Computed values

4H-SiC (P63mc) with Bi on 0.781% of the Si sites (3.8×10²⁰ cm⁻³), periodic array of neutral dopants, site beside 4 C (quasi-cubic), at the undoped r2SCAN lattice, site symmetry 3m, no spin-orbit coupling | LAK on r2SCAN geometries (remark: not checked against measurements; another form is close in energy, and other methods may prefer it) | calculated mean energy of the majority-spin Bi s level in the gap (above the valence band edge): 2.62 eV | calculated bottom of the majority-spin Bi s level in the gap (above the valence band edge): 2.40 eV | calculated top of the majority-spin Bi s level in the gap (above the valence band edge): 2.73 eV | filling of the majority-spin Bi s level in the gap: 96 % | share on Bi of the majority-spin Bi s level in the gap: 31 %